Computed values

HfNb6Sn6 (P6/mmm) by r2SCAN => mean Bader charge (Hf) 1.37 e, mean Bader charge (Nb) 0.52 e, mean Bader charge (Sn) -0.75 e
PuRb2Te3 (C2/m, #12) by r²SCAN+rVV10 => mean Bader charge (Rb) 0.78 e, mean Bader charge (Pu) 1.65 e, mean Bader charge (Te) -1.07 e